First-principles data

* fluorinated rutile SnO₂(110) slab with 9.3 surface F per nm², reaction Sn(NMe3)* + 4 F* → Sn vacancy + SnF4(NMe3)(g) at a top Sn atom (originally bonded to 5 O and 1 F), in-plane supercell area: 1.29 nm2: rev-vdW-DF2//r2SCAN+rVV10 (remark: not checked against measurements; a state may be metastable; sensitive to the slab's thickness) etch product desorption energy 3.54 eV
* gas-phase protonolysis TS for Zr(CH₃O)₂Cl₂ + CH₃OH → Zr(CH₃O)₃Cl + HCl, along the singlet reaction coordinate: ωB97X-D3(BJ) interatomic distance R(Zr-Cl) of the cleaving bond 3.02 Å, Mayer bond order of the breaking Zr–Cl bond 0.27, interatomic distance R(H-O) of the cleaving bond 1.53 Å, Mayer bond order of the breaking H–O bond 0.14, incipient Zr–O bond distance 2.01 Å, Mayer bond order of the developing zirconium–oxygen bond 0.70
* aqueous reaction Si(CH3)2(OSiH3)(C(CH3)3) + H3PO4 → Si(CH3)2(C(CH3)3)(OP(O)(OH)2) + SiH3(OH), in pure water, 1 M undissociated molecules, continuum solvation only: ωB97M-V/C-PCM//B3LYP-D4 (remark: checked against only a few measurements) G(products) − G(reactants) at 25 °C 4.2 kJ mol⁻¹
* cubic NiAl (space group Pm3̄m, No. 221), C atom adsorption on the (110) surface, bulk-terminated stepped (5 4 1̄) surface, step edge along [11̄1], terrace width 10.5 Å, one C per 9.9 Å of step length, step site coordinated to 1 Ni and 1 Al at the foot of the step plus 1 Ni and 1 Al on the terrace: GGA-PBEsol (remark: converged only to about 0.04 eV) work function change relative to the clean surface -0.02 eV